Formula  Symmetry  Case  Functional  Remark  Result
ThCr2Si2-type BaRu2As2  I4/mmm  -  PET-OMAD-S (machine-learned potential)  -  lowest q = 0 optical phonon frequency ν_opt (minus sign if imaginary) 82.09 cm⁻¹
CdSnSe2  R-3m  on the lattice of PbSnSe2  GGA-PBE  without LO-TO splitting  highest optical phonon frequency at Γ 118 cm⁻¹